First-principles data

We ran r²SCAN on PtSi (space group P212121) and found that its shear modulus is 74 GPa and its Young's modulus is 196 GPa.
When RbSmS$_2$ (space group R$\bar{3}$m) is calculated with r²SCAN, the formation energy is -2.14 eV per atom.
When Ti$_3$Sn$_7$O$_{20}$ (space group Cmmm) is calculated with G0W0 with spin-orbit coupling, the theoretical band gap is 4.16 eV.
We ran HSE06 on AgMgInSe$_3$ (space group Cm) and found that its theoretical least direct gap is 1.23 eV.